Simulation summary

[r²SCAN] Y at the Σ7 (321)/[-111] symmetric tilt GB in bcc Mo, Γ = 1/0.93 atoms/nm² (remark: this method missed its lab check): minimum segregation energy over all sites, relative to a substitutional site in bulk Mo (negative if bound) = -1.86 eV